Computed values

We ran PBEsol on the band of the rock of CH3 bonded to O (2 modes per cell) at the reacting site after the step O-H* + SiMe3(OMe) → O-SiMe2(OMe)* + CH4 on amorphous SiO₂ surface with 4.1 OH groups per nm² (1.5 nm² surface cell) (remark: such values missed their lab check in r2SCAN+rVV10; one small patch, and a learned potential made the glass; the product may have lower forms) and found that its intensity-weighted mean harmonic frequency is 1155 cm⁻¹.